Simulation summary

## HF surface species on an WSi2(112) slab (tetragonal, Si-terminated)
detailed balance with unit sticking on RPBE//rev-vdW-DF2 results
remark: the same calculation in rev-vdW-DF2 missed its lab check on binding energies
log10 k_des (s⁻¹) at 200 °C: 13.4
log10 k_des (s⁻¹) at 300 °C: 13.4
log10 k_des (s⁻¹) at 400 °C: 13.4

## HCHO* on Ir(211)
detailed balance with unit sticking on optB88-vdW//rev-vdW-DF2 results
remark: the same calculation in rev-vdW-DF2 missed its lab check on binding energies
log10 k_des (s⁻¹) at 200 °C: -0.9
log10 k_des (s⁻¹) at 300 °C: 2.1
log10 k_des (s⁻¹) at 400 °C: 4.3

## EtCpH/Ni(111), EtCpH: 1-ethylcyclopentadiene
detailed balance with unit sticking on rev-vdW-DF2 results
remark: this method missed its lab check on binding energies
log10 k_des (s⁻¹) at 200 °C: -0.6
log10 k_des (s⁻¹) at 300 °C: 2.7
log10 k_des (s⁻¹) at 400 °C: 4.9

## Al(N(CH3)2)2Cp adsorbed on the Al/Co-terminated CoAl(110) surface
detailed balance with unit sticking on optB88-vdW//rev-vdW-DF2 results
remark: the same calculation in rev-vdW-DF2 missed its lab check on binding energies; the program warned about an electronic state
log10 k_des (s⁻¹) at 200 °C: -12.7
log10 k_des (s⁻¹) at 300 °C: -6.8
log10 k_des (s⁻¹) at 400 °C: -2.6